Calculated properties

Bi2TeY3 (space group Immm) | r2SCAN+rVV10 | bulk modulus 63 GPa
AgAsIn2Se2 (space group I-4m2), (001)-oriented surface | DFT-r2SCAN | ionization energy 5.34 eV
hexagonal F6GeK2 (space group P63mc) | r2SCAN+rVV10 | density 3.50 g/cm³ | energy above competing phases 6 meV/atom | cohesive energy 4.29 eV/atom; vs experiment: F6GeK2 (hexagonal): density = 3.32 g/cm³
SmBi3S6 (space group P21/m) | r2SCAN+rVV10 | volume 23.9 Å³/atom